Calculated properties

Q: What does r2SCAN+rVV10 give for clean RuO2(110) with adsorbed SiH2Cl2 (undissociated, 0.85 molecules/nm²) (remark: the slab's magnetism is unchecked; the slab's magnetism is probably much exaggerated; at best metastable, as a reacted form is lower in r2SCAN+rVV10)?
A: The closest bonding distance of adsorbate Cl to surface Ru is 2.60 Å, the largest adsorption-induced change in Si-Cl bond length is 0.032 Å and the largest adsorption-induced change in Si-H bond length is -0.013 Å.